{"compound": "decomposition of surface-bound SiH2OC(CH3)(CHC(CH3)(O)) to adsorbed acetylacetonate and adsorbed SiH2 on nickel (111)", "system": "acac: acetylacetonate", "method": "r²SCAN+rVV10//rev-vdW-DF2", "remark": "not checked against measurements", "reaction energy for separately adsorbed reactants and products [eV]": 0.15}
{"compound": "a-InGaZnO4", "system": "In atom (bonded to 6 O at 2.14 to 2.32 Å), pristine structure from quench run 2", "method": "r2SCAN", "remark": "such values missed their lab check, which had only other elements; a learned potential made the glass", "¹¹⁵In quadrupolar coupling constant C_Q [MHz]": -78, "ηQ": 0.70}
{"compound": "orthorhombic Pca2_1 Hf0.5Zr0.5O2:Mg (3.12% of cation sites) with compensating vacancies on 1.56% and additional uncompensated vacancies on 3.12% of the O sites", "system": "cell and ions relaxed to zero stress, single Zr16Hf15MgO61 SQS cell", "method": "HSE06", "remark": "not checked against measurements", "direction-averaged clamped-strain static permittivity": 23.9, "mean optical dielectric constant": 4.78, "long-axis (a) static dielectric constant, strain-clamped": 20.2, "static dielectric tensor component ε22 at constant strain": 25.2, "ε33^S (static, polar axis c)": 26.4}
{"compound": "magnesium and titanium co-doped AlN, hexagonal BN-like polymorph with planarity enforced, 8.33% and 8.33% of cation sites respectively", "system": "Al40Mg4Ti4N48 SQS supercell, one configuration, coherent with wurtzite (0001) at -3% biaxial strain", "method": "r²SCAN+rVV10", "cell volume normalized per cation site [Å3]": 18.51, "ratio of lattice constants c/a": 1.503, "average in-plane normal stress, (σ1 + σ2)/2, tension positive [GPa]": -54.8}
{"compound": "oxidative addition reaction RhCl(PF3) + SiH4 → RhH(SiH3)Cl(PF3) in the gas phase", "method": "transition-state theory with Eckart tunneling on ωB97M-V//ωB97X-D3(BJ)", "remark": "this method missed its lab check on rates; needs a change of spin, so may be far slower; may be far slower at low pressure; a path in another spin may be far faster", "log_10(reactive collisions/total collisions) at 100 °C for the triplet path in the high-P limit": -12.3, "log_10(reactive collisions/total collisions) at 200 °C for the triplet path in the high-P limit": -10.3, "log_10(reactive collisions/total collisions) at 300 °C for the triplet path in the high-P limit": -9.1, "log_10(reactive collisions/total collisions) at 400 °C for the triplet path in the high-P limit": -8.1}
{"compound": "gas-phase dissociation InMe(NEtMe) → In(NEtMe) + CH3", "method": "B2GP-PLYP-D3(BJ)//ωB97X-D3(BJ)", "remark": "not checked against measurements", "bond dissociation energy (BDE) at 0 K [eV]": 0.67}
{"compound": "breakdown of CH3NC(CH3)NCH already adsorbed on ruthenium (10-11) into CH3CNCH3* and HCN*", "method": "harmonic transition-state theory on rev-vdW-DF2", "remark": "this method missed its lab check on barriers", "log10(kf/s⁻¹) at 200 °C": 6.9, "log10(kf/s⁻¹) at 300 °C": 7.9, "log10(kf/s⁻¹) at 400 °C": 8.6, "log10 of the reverse rate constant in s⁻¹ at 300 °C, per site at unit coverages": 3.3}
{"compound": "indium incorporated substitutionally at one site in the highest atomic plane of the stepped molybdenum (321) surface", "method": "BEEF-vdW on rescaled rev-vdW-DF2 geometries", "remark": "the same calculation in rev-vdW-DF2 missed its lab check on pure metals", "reaction energy of In-for-Mo substitution by InH3 gas, with 3/2 H2(g) and solid Mo as by-products [eV]": -3.32, "segregation energy E_seg with respect to the same type of site at a depth of 4.0 Å (negative if this site is favoured) [eV]": -2.40}